Simulation summary

Within ωB97M-V//ωB97X-D3(BJ), gaseous GaMe2(PH3) (name: dimethyl(phosphine)gallium) is found to have a Ga 4p component of the MO hosting the attached electron after geometry relaxation of the anion of 35 %, a Ga 4s component of the MO hosting the attached electron after geometry relaxation of the anion of 28 %, a C 2p component of the MO hosting the attached electron after geometry relaxation of the anion of 16 %, a H 1s component of the MO hosting the attached electron after geometry relaxation of the anion of 8 %, a fraction of the relaxed anion's excess-electron orbital outside the occupied free-atom shells of 6 % and an excess-electron orbital RMS radius (optimised anion) of 2.3 angstrom.

Within ωB97M-V//ωB97X-D3(BJ), gaseous GaMe(nBu) (name: butyl(methyl)gallium) is found to have a Ga 4p component of the MO hosting the attached electron after geometry relaxation of the anion of 36 %, a Ga 4s component of the MO hosting the attached electron after geometry relaxation of the anion of 28 %, a C 2p component of the MO hosting the attached electron after geometry relaxation of the anion of 18 %, a H 1s component of the MO hosting the attached electron after geometry relaxation of the anion of 6 %, a C 2s component of the MO hosting the attached electron after geometry relaxation of the anion of 4 % and a fraction of the relaxed anion's excess-electron orbital outside the occupied free-atom shells of 7 %.

Within ωB97M-V//ωB97X-D3(BJ), gaseous GaMe2F (name: fluorodimethylgallium) is found to have a Ga 4p component of the MO hosting the attached electron after geometry relaxation of the anion of 43 %, a Ga 4s component of the MO hosting the attached electron after geometry relaxation of the anion of 21 %, a C 2p component of the MO hosting the attached electron after geometry relaxation of the anion of 9 %, a H 1s component of the MO hosting the attached electron after geometry relaxation of the anion of 6 %, a C 2s component of the MO hosting the attached electron after geometry relaxation of the anion of 4 % and a fraction of the relaxed anion's excess-electron orbital outside the occupied free-atom shells of 13 %.

gaseous Ga(NEtMe)3 (name: tris(ethylmethylamido)gallium) was studied in ωB97M-V//ωB97X-D3(BJ), where its Ga 4p component of the MO hosting the attached electron after geometry relaxation of the anion equals 43 %, its N 2p component of the MO hosting the attached electron after geometry relaxation of the anion equals 22 %, its Ga 4s component of the MO hosting the attached electron after geometry relaxation of the anion equals 21 %, its H 1s component of the MO hosting the attached electron after geometry relaxation of the anion equals 4 % and its excess-electron orbital RMS radius (optimised anion) equals 2.2 angstrom.